Q: What does ωB97M-V//ωB97X-D3(BJ) give for gaseous MoH(CO)4 (name: tetracarbonylhydridomolybdenum)?
A: The ground-state multiplicity is 2.

Q: What does ωB97M-V//ωB97X-D3(BJ) give for gaseous OsF⁻ (anion of: osmium monofluoride)?
A: The ground-state multiplicity is 5.